Simulation summary

| crystal | symmetry | system | theory | remark | W<sub>sep</sub>(with F) − W<sub>sep</sub>(pure) per F atom for rigid cleavage [eV] | maximum traction under rigid separation (estimated at the r2SCAN peak-traction opening) [GPa] | peak traction change Δσ<sub>max</sub>/σ<sub>max</sub>,0 relative to the pure crystal (estimated at the r²SCAN peak opening) [%] |
|---|---|---|---|---|---|---|---|
| TaN | No. 187 | cleavage fracture on a (10-10) plane decorated with F_N substitutional defects, WC structure type, 2.95 F/nm² = 1 per 4 primitive 2D cells, no net cell charge, interplanar spacing at the cut 1.70 Å, terminations N and Ta on the two faces | RPBE on rescaled r²SCAN geometries | not checked against measurements; may be of another magnetic state | -5.19 | 39.7 | -28.3 |